Task: estimate the HSE06 result for an oxygen-for-carbon substitution neighboring a silicon-on-carbon antisite defect (O$_{\mathrm{C}}$–Si$_{\mathrm{C}}$) in 4H-carborundum (4H polytype, charge +1, spin 1/2, on the hexagonal site of C and the quasi-cubic site of C, about Cs symmetry, nucleus: C with 4 Si at 1.88 to 1.89 Å, 4.64 Å from the atom with the most spin) (remark: this charge is never the stable one).
Answer: ¹³C Fermi contact term a 16.1 MHz, ¹³C anisotropic hyperfine parameter b (A∥ = a + 2b) 1.39 MHz, spin density integrated over the atom's Voronoi cell 0.015 electrons, spin-up minus spin-down s occupation in the atom's PAW sphere 0.002 electrons and p-projected spin magnetization within the atom's PAW sphere 0.007 electrons

Task: estimate the DD-PBE0 on HSE06 geometries result for gallium at a substitutional site (Ga$_{\mathrm{C}}$) in cubic carbon (C) (Fd$\bar{3}$m) (charge 0, spin 1/2, about C3v symmetry, nucleus: C with 3 C at 1.49 to 1.50 Å and 1 Ga at 1.86 Å, with the most spin).
Answer: ¹³C Fermi contact term a 39.5 MHz, ¹³C anisotropic hyperfine parameter b (A∥ = a + 2b) 39.7 MHz and spin density integrated over the atom's Voronoi cell 0.319 electrons